Calculations on HfTa₂Nb₂C₅ (R3̄m, no. 166) with DFT (PBE) yield a lattice parameter along the a axis of 3.191 Å, a cell parameter along the c axis of 39.04 Å, a density ρ of 11.38 g/cm^3, an average nearest-neighbor distance of 2.244 Å, a distance from hafnium to the closest atom in its first coordination shell of 2.292 Å and a distance from Hf to its farthest first-shell neighbor of 2.292 Å.